{"formula": "MoPAs", "sg": "C2/m", "xc": "PET-OMat-S (machine-learned potential)", "V/N [Å³/atom]": 16}
{"formula": "Y3GeTe2 (100)", "sg": "Immm", "case": "8.4 Å thin film", "xc": "HISS", "theoretical band-gap energy [eV]": 0.0}
{"formula": "CuGa3Al2O8", "sg": "Imm2", "case": "S substituting for O (next to 2 Al and 2 Ga), 1 in 16", "xc": "HSE06", "substitutional energy [eV]": 3.6}
{"formula": "Y3Sc7", "case": "(100) film, about 8 Å thick ({110} on the underlying cubic axes), with Hf for the outermost Sc", "xc": "PBEsol", "avg. NN distance rNN [angstrom]": 3.136, "out-of-plane distance between the outermost atoms [angstrom]": 6.663, "shortest interatomic distance between a substituted site and the remainder of the film [angstrom]": 2.973}
{"formula": "Ta6MoW4Co", "sg": "Imm2", "xc": "EAM (force field)", "V/N [Å³/atom]": 17}
{"formula": "Sc4Rh2CuZn (10-10)", "sg": "R-3m", "case": "6.6 Å thin film", "xc": "r2SCAN", "avg. NN distance rNN [angstrom]": 2.674, "distance between the top and bottom atomic planes of the slab [angstrom]": 5.362, "minimum nearest-neighbour distance [angstrom]": 2.489}
{"formula": "TaRh2Al (100)", "sg": "I4/mmm", "case": "10.1 Å thin film", "xc": "LDA", "DOS within ~0.2 eV of EF [states/eV per atom]": 0.644}
{"formula": "WPt3Ag2", "sg": "P4/mmm", "xc": "LDA", "DOS within ~0.4 eV of EF [states/eV per atom]": 0.629}